optB86b-vdW on r2SCAN geometries gives vacancy-assisted Mn migration in molybdenum monocarbide (P-6m2) (substituting for C, as a complex with a vacant C site) (remark: not checked against measurements; activation energies built on it missed their lab check) a barrier to migration parallel to the (001) plane of 2.43 eV, an upper bound on the barrier to 3D long-range migration, Em of 4.39 eV and a highest transition-state energy among the impurity hops, referenced to the ground-state impurity–vacancy complex of 1.77 eV.
ωB97M-V/SMD//B3LYP-D4 predicts that F⁻-mediated splitting of Al(NH2)2(NH3)-NHAl(NH2)2(NH3) (AlN model cluster) at its Al–N bond under aqueous conditions (extra explicit waters: 3, etchant: 1 M, path: new group binds to the metal first) (remark: this method missed its lab check; the change with temperature is unreliable; the metal has fewer neighbors than in many solids, so may react far more easily than its film; the metal may hold too few waters; ωB97M-V's barriers on metals are below measured ones; forms with a further bridge, which can be much lower, were left out) has a Δ‡G at 80 °C (greatest increase from the reactants or any preceding local minimum) of 62.6 kJ mol⁻¹ and a per-bond log10 TST rate (rate in s⁻¹) for 1 M etchant at T = 80 °C of 3.6.
HSE predicts that a B-for-Mo substitution in alpha-molybdic anhydride (Pnma) (remark: the host's gap is unsure) has a (2+/+) charge transition level above the VBM of 0.62 eV, a (2+/+) charge transition level below the CBM of 2.90 eV, a (+/0) charge transition level above the VBM of 2.28 eV, a (+/0) charge transition level below the CBM of 1.24 eV, a (0/-) charge transition level above the VBM of 2.78 eV and a (0/-) charge transition level below the CBM of 0.74 eV.
r2SCAN+rVV10 gives the reaction 1/2 Cl2(g) → Cl(surface) on rearranged form of bare β-Si3N4(0001), after adsorbing 9.3 Cl per nm² (1.50 nm² cell) (remark: not checked against measurements; a rebuilt layer, which a real surface needn't reach; its edge-sharing tetrahedra may be unusually reactive) a mean ΔE_rxn from zero up to this coverage of -1.77 eV and an average ΔE of reaction over the coverage range from 5.3 per nm² to the present coverage of -0.89 eV.
RPBE//r2SCAN+rVV10 gives the reaction O(surface) + 2 HCl(g) → 2 Cl(surface) + H2O(g) on rearranged form of bare monoclinic ZrO2(001), after replacing 5.6 O per nm² by 2 Cl each (1.07 nm² cell) (remark: not checked against measurements; a rebuilt layer, which a real surface needn't reach) a mean ΔE_rxn from zero up to this coverage of -0.69 eV and an average ΔE of reaction over the coverage range from 2.8 per nm² to the present coverage of -0.33 eV.
r2SCAN with half a core hole predicts that an O atom (of a hydroxyl; neighbours In at 2.10 Å (which has 5 O), In at 2.27 Å (6 O); H at 0.981 Å; 0.98 Å from the defect) at interstitial H (charge +1; as a hydroxyl; nearest metals In at 2.6 Å, In at 2.6 Å, In at 2.6 Å, In at 2.7 Å and In at 2.8 Å) in In2O3 in the amorphous state (broadened by 1 eV, energy scale aligned to the experimental peak of ZnO) (remark: such values missed their lab check; a learned potential made the glass) has an onset energy of the oxygen K-edge NEXAFS spectrum at the 0.25 Mb level of 532.55 eV, an intensity-weighted mean energy of the O K-edge absorption (528–548 eV) of 540.11 eV, an O K-edge XAS peak position (1st of 4 peaks) of 534.3 eV, an O K-edge absorption peak energy (2nd of 4 peaks) of 539.4 eV, an O K-edge XAS peak energy E_peak (3rd of 4) of 542.3 eV and an O K-edge NEXAFS peak position (4th of 4) of 546.5 eV.
ωB97X-D3(BJ) predicts that the reactant complex (RC) for the ligand-exchange reaction Co(CH2CHCH2)(CO)3 + Al(C2H5)3 → Co(C2H5)(CO)3 + Al(CH2CHCH2)(C2H5)2 in the gas phase (singlet state) has a length of the Co–C bond that is cleaved in the reaction of 2.01 Å, a Co-C MBO (bond broken on reaction) of 1.94, a length of the Al–C bond that is cleaved in the reaction of 1.99 Å, an Al-C MBO (bond broken on reaction) of 1.02, a Co-C internuclear distance for the bond formed in going from reactants to products of 3.77 Å and a Co–C Mayer BO (bond made in the reaction) of 0.00.
r2SCAN+rVV10 predicts that Ca- and Ta-codoped o-HfO2 (Pca2₁), Ca at 3.12% and Ta at 6.25% of the cation sublattice (σ = 0, Hf29Ta2CaO64 SQS (one configuration), homogeneous P reversal through P4_2/nmc) (remark: this method missed its lab check; real films switch at far lower fields) has a forward intrinsic coercive field (maximum-slope estimate from the switching path) of 17.3 MV/cm and a theoretical intrinsic coercivity from the steepest slope of the polarization-reversal path, backward of 17.6 MV/cm.
PBEsol ΔSCF on r2SCAN+rVV10 geometries predicts that a surface Hf atom (bonded to 5 O and F, and to C of the adsorbate; 3.4 Å below the adsorbate-free surface's top heavy atom) beside intact adsorbed Ru(EtCp)2 on amorphous HfO2 surface with F at an areal density of 6.7 atoms/nm² (at a coverage of 0.84/nm²) (remark: its lab check passed, but had no case like this; one small patch, and a learned potential made the glass; the surface is metastable, as it has a lower form; less sure, as electrons probably drifted into a level that the hole pulls down; less sure for a transition metal in a compound) has a Hf 4f7/2 core-level shift with respect to the substrate line of 0.53 eV.
r2SCAN ΔSCF on r2SCAN+rVV10 geometries predicts that a surface Zn atom (bonded to F, and to C of the adsorbate; 0.4 Å above the adsorbate-free surface's top heavy atom) beside reacted GaMe3 (split into C2H6Ga (on F and O) and CH3 (on Zn)) on wurtzite ZnO(10-10) fluorinated to 11.9 F/nm² (at a coverage of 0.75/nm²) (remark: its lab check passed, but had no case like this; the surface is metastable, as it has a lower form; other products may be lower) has a Zn 2p3/2 core-level shift with respect to the substrate line of 1.36 eV, a ΔBE_initial(Zn 2p3/2) vs. substrate peak of 0.80 eV and a final-state term of ΔEB(Zn 2p3/2) relative to the substrate peak of 0.56 eV.
HSE predicts that a F-for-O substitution paired with a Zr-for-Al substitution in α-aluminum(III) oxide (lowest-energy configuration for each charge state) (remark: the supercell may bias an open shell's anisotropy; not checked against measurements) has a biaxial strain coefficient of the formation energy ((001) plane, tensile strain positive) in charge state +1, Fermi energy at the valence-band maximum of -256 meV/%, a minimum ∂E_form/∂ε over orientations, uniaxial tension along [100] with lateral relaxation, charge state +1, Fermi level at Ev of -118 meV/% and a maximum strain derivative of the defect formation energy over orientations, uniaxial tension along [100], charge state +1, Fermi level at the VBM of -60 meV/%.
r2SCAN+rVV10//rev-vdW-DF2 predicts that the reaction SiH3N(CH3)2* → N(CH3)2* + SiH3* on Si-terminated PtSi(011) (axes b < a < c) precovered with 3.8 CH2CHCH2 per nm² (1.58 nm² cell) (remark: the same calculation in rev-vdW-DF2 missed its lab check on clean surfaces' barriers; it binds differently on the clean surface) has a ΔEa,app (covered − clean), with gas-phase reference states of 0.94 eV.